First-principles data

A P–vacancy defect pair (P_N–V_N) in wurtzite GaN (P63mc) (charge +3, Cs symmetry, local vibrational mode: the 3rd highest of 3, in a phonon gap) was studied in RPBE at r2SCAN's lattice (remark: its lab check passed, but had no case like this), where its harmonic vibrational frequency equals 416 cm-1.

Within binary-encounter-Bethe (BEB) theory on G0W0 levels//ωB97X-D3(BJ), gaseous [CuI]2 (name: copper monoiodide dimer) (remark: not checked against measurements) is found to have a ⟨σ_ion v⟩ for Maxwellian electrons at kT_e = 2 eV of 6.8e-16 m³/s, a ⟨σ_ion v⟩ for Maxwellian electrons at kT_e = 3 eV of 4.7e-15 m³/s, a ⟨σ_ion v⟩ for Maxwellian electrons at kT_e = 5 eV of 2.6e-14 m³/s and a ⟨σ_ion v⟩ for Maxwellian electrons at kT_e = 10 eV of 1.2e-13 m³/s.

The reaction O-H* + Sn(NMe2)4 → O-Sn(NMe2)3* + HNMe2 (first ligand exchange) on mixed OH- and H-terminated Ge(100)-(2×1), one of each on every dimer, OH all on one side of the dimer row (cell cross-section 1.28 nm² parallel to the surface) was studied in r2SCAN+rVV10, where its Sn-O bond length of the newly formed bond in the product equals 1.96 angstrom.

Be-Ge co-doped wurtzite GaN with 25% Be and 25% Ge on the cation sites (stress-free, Ga24Be12Ge12N48 SQS supercell, one configuration) was studied in r2SCAN+rVV10 (remark: not checked against measurements), where its electromechanical coupling coefficient k_t² equals 0.7 %.

An O atom (bonded to 4 In; 3.79 Å from the defect) at interstitial H (charge +1; as a hydroxyl; nearest metals In at 2.5 Å, In at 2.6 Å, In at 2.7 Å, In at 2.7 Å and Ga at 3.2 Å) in amorphous In-Ga-O with In:Ga = 2:1 was studied in LAK on r2SCAN geometries (remark: such values missed their lab check; a learned potential made the glass), where its ¹⁷O NMR quadrupolar coupling parameter C_Q equals 2.08 MHz.

Within rev-vdW-DF2, CH2CC adsorbed on the Hf/N-terminated HfN(100) surface (remark: this method missed its lab check) is found to have a reaction energy of formation from gaseous CH4 and gaseous H2 of 3.85 eV.

Within r2SCAN on HSE06 geometries, a Mg–Ta defect pair (Mg_Zr–Ta_Zr) in monoclinic O2Zr (charge -2, spin 1/2, about C1 symmetry, nucleus: Zr with 7 O at 2.06 to 2.28 Å, 3.45 Å from the atom with the most spin) (remark: hardly checked against measurements for such a metal; the isotropic part lacks core polarization; in a test radical the isotropic part was over 25% off the all-electron value) is found to have a ⁹¹Zr dipolar hyperfine term T (A∥ = a_iso + 2T) of 0.51 MHz.

Within HSE06, Pt on Si's site next to Sb on Si's site in diamond cubic Si (Fd-3m) (net spin 1 μB at charge 0 and 0 μB at charge -1) (remark: the spin is unsure) is found to have a (0/-1) CTL above the VBM of 0.92 eV and a (0/-1) CTL below the CBM of 0.22 eV.

Within LDA, vacancy-compensated C-doped tetragonal Hf0.5Zr0.5O2 (P42/nmc), with C on 3.12% of anion sites and vacancies on 3.12% of O sites (stress-free, Hf16Zr16C2O60 SQS supercell, one configuration) (remark: not checked against measurements) is found to have a mean electronic dielectric constant of 5.71.

Within RPBE//rev-vdW-DF2, NH2NH(ads) on Ru(0001) at a preadsorbed hfac coverage of 1.3 nm⁻² (1.59 nm² cell, hfac: hexafluoroacetylacetonate) (remark: the same calculation in rev-vdW-DF2 missed its lab check on clean surfaces) is found to have a reaction energy of formation from gaseous NH3 and gaseous H2 of 0.76 eV.

a C dangling bond back-bonded to three Si atoms near the interface of SiO2 on the polar (0001) and (000-1) faces of 4H-SiC (0.8 Å into the 4H-SiC from interface 2, the C face, (000-1), of 4H-SiC against SiO2, total charge 0, reaction: C-H + NH3 → C-NH2 + H2) was studied in r2SCAN + harmonic transition-state theory (remark: one path at one site in one model; only H's modes are counted, with one too many at the saddle; no tunnelling; not checked against measurements), where its H/D KIE for the forward step at 125 °C equals 2.2, its H/D KIE for the forward step at 400 °C equals 1.5, its kH/kD for the reverse reaction at 125 °C equals 0.5 and its kH/kD for the reverse reaction at 400 °C equals 0.8.

Si_Ta substitutional defect in amorphous Ta39Al14N47 (mean across local environments, one per site) was studied in r²SCAN (remark: not checked against measurements; a learned potential made the glass; some hops don't start from their lowest state; sites were chosen for an easy hop of the host's atom), where its vacancy-mediated migration barrier into an adjacent Ta vacancy equals 0.67 eV.

An O atom (bonded to 3 In and 1 Zn; 3.46 Å from the defect) at interstitial H (charge -1; as a hydroxyl; nearest metals Zn at 2.4 Å, In at 2.5 Å, Zn at 2.8 Å, Zn at 2.8 Å and Zn at 2.9 Å) in amorphous In-Zn-O with In:Zn = 2:1 was studied in r²SCAN (remark: such values missed their lab check; a learned potential made the glass; it may ionize in a larger cell; metals trap two of the electrons, and in HSE06 such forms are almost never as stable as charge +1; includes a lasting rearrangement of the glass), where its ¹⁷O NMR quadrupolar coupling parameter C_Q equals -2.47 MHz and its η (EFG) equals 0.46.

An ordered monolayer of the alkyne C12H5F17 (R-C≡CH → RCC* + ½ H2, R = 1H,1H,2H,2H-perfluorodecyl) on bare (110)-oriented RuAl surface (areal density 3.19 nm⁻², 2-molecule supercell) was studied in rev-vdW-DF2 (remark: r2SCAN+rVV10's magnetism here may be an artefact), where its number of gauche torsions along the tails, Ng equals 0 per cell, its average number of bonds to the surface equals 5 per molecule, its average length of the bonds between the molecule's carbon and surface aluminum equals 2.17 angstrom and its average length of the bonds between the molecule's carbon and surface ruthenium equals 2.09 angstrom.

Within rev-vdW-DF2, adsorbed Al(C2H5)3 on IrAl(110) (mixed Al/Ir termination, Cl precoverage 6.8 nm⁻²) (1.02 nm² of surface per periodic cell) (remark: this method missed its lab check on clean surfaces; an adsorbed state may be short-lived; it may split as it lands; a bond is so stretched that an adsorbate may be little more than its pieces; it binds differently on the clean surface) is found to have an adsorption energy penalty vs. the clean surface (positive = weaker binding) of 0.74 eV.

Within HSE06 on r2SCAN geometries, a Ga atom (bonded to 4 O at 1.84 to 1.90 Å) (the higher in coupling of 2 such) in amorphous In-Ga-O with In:Ga = 1:2 (pristine, quenched model 4) (remark: such values missed their lab check; a learned potential made the glass) is found to have a C_Q (e²qQ/h) of ⁷¹Ga of 17.8 MHz.